DFT results

When TiTaCo (#69) ((010) plane strained biaxially by +4.5%) is calculated with DFT (r2SCAN), the a-axis length is 5.265 Å, the cell parameter along the b axis is 7.978 Å, the lattice parameter c is 8.853 Å, the crystal density is 10.28 g/cm^3, the average nearest-neighbor distance is 2.560 Å and the minimum first-shell coordination distance d_min of Co is 2.512 Å.
When SnTe (tin monotelluride) (#62) ((100) plane strained biaxially by +0.8%) is calculated with r2SCAN+rVV10, the maximum first-shell bond length around tellurium is 2.993 Å and the ε⊥ (normal to the (100) plane) is -0.274 %.